We ran r2SCAN+rVV10 on SnAg2TeSe2 in #36 and found that its bulk elastic modulus is 47 GPa.